DFT results

| formula | symmetry | theory | remark | result |
|---|---|---|---|---|
| In3Lu2Zn3 | Pmm2 | LDA | doubtful: it includes the strain energy of another functional's geometry | ΔHf -0.30 eV per atom |
| C2HfO3Zr4 | R-3m | PBE | - | D_calc 8.118 g/cm³; mean nearest-neighbour distance 2.276 Å; lattice constant a 3.298 Å; lattice constant c 40.10 Å; mean O-site bond distance (CN = 6) 2.363 Å |